First-principles data

## As3Ga2In4P3 [No. 8], +5.4% shear strain between [001] and [010]
PBEsol results
energy relative to the unstrained cell: 5.129 meV/atom
shear stress: 1.225 GPa

## ordered Cs0.25Rb0.75H [No. 221], +1.5% uniaxial strain along [110]
HSE06@PBE results
calculated band gap: 3.36 eV

## ordered AlP0.5Sb0.5 [No. 160], +2.4% shear strain between [1-100] and [11-20]
PBEsol results
remark: doubtful
mean electron mass: 0.16 m_e

## HfPtS2Se2 [No. 6]
PBEsol results
calculated band gap: 0.33 eV

## AlBNP [No. 156]
PBE results
lattice constant a: 3.173 Å
lattice constant c: 5.331 Å
density: 2.957 g/cm³
mean distance to the nearest neighbour: 1.777 Å
shortest distance from P to its first shell of neighbours: 1.982 Å
longest distance from P to its first shell of neighbours: 1.982 Å

## BaCaO6Ti2 [No. 63]
rigid-ion Morse (force field) results
remark: doubtful
lowest optical phonon at the zone centre (negative if imaginary): 88.03 cm⁻¹

## hexagonal CsNiF3 [P63/mmc]
PBE+U results
net moment: 0.40 μB/atom
experiment: CsNiF3 (phase not stated): saturation moment per atom = 0.12 μB (4.2 K, not the form ordering near 2.7 K)

## AlCr2O6V [No. 146], +2% biaxial strain in the (0001) plane, other dimensions held
PBE results
remark: not the ground state
net moment: 0.80 μB/atom

## InSbSeTe2 [No. 160]
PET-OMat-S+D3(BJ) (machine-learned potential) results
remark: without LO-TO splitting
top optical phonon: 173 cm-1

## Br3Cr, isolated sheet, +0.5% biaxial strain in its plane
PBEsol results
largest spin moment on one atom: 2.853 μB

## Cl2GdP2Ta [No. 166]
PET-OMat-S (machine-learned potential) results
elastic constant C44: 24.80 GPa

## ordered Si0.625Ge0.375 [No. 215]
PBEsol results
calculated band gap: 0.38 eV

## Hf2N5Nb2Si [No. 71]
WC results
density of states within about 0.2 eV of the Fermi level: 0.361 states/eV per atom

## Ba4InScSe10Y2 [No. 8]
PET-OMat-S (machine-learned potential) results
energy of formation: -1.77 eV/atom

## HfN8TiZr6 [No. 10], +3% uniaxial strain along [010], other dimensions held
SevenNet-l3i5 (machine-learned potential) results
energy relative to the unstrained cell: 12.65 meV/atom
uniaxial stress, positive in tension: 10.98 GPa

## GaAlN2 [Cm], -3.6% biaxial strain in the (100) plane, other dimensions held
CHGNet 0.3.0 (machine-learned potential) results
energy relative to the unstrained cell: 42.68 meV/atom
mean in-plane stress, positive in tension: -17.56 GPa